{"formula": "Sc4C3", "sg": "I-43d, No. 220", "case": "Sc vacancy, in the growth that favours it most", "xc": "r2SCAN with HSE06 band edges", "formation energy with Fermi level in mid gap [eV]": 2.63}
{"formula": "ferroelectric orthorhombic hafnium(IV) oxide", "case": "interstitial Si atom, in the growth that favours it most", "xc": "r2SCAN with HSE06 band edges", "formation energy with Fermi level in mid gap [eV]": 2.50}